First-principles data

formula	theory	remark	formation energy ΔE$_f$ with respect to gaseous CH$_4$ and H$_2$ [eV]
CH$_3$C(C)CHC(CH$_2$)CH$_2$ on Ru(10$\bar{1}$5)	r²SCAN+rVV10//rev-vdW-DF2	the same calculation in rev-vdW-DF2 missed its lab check	4.99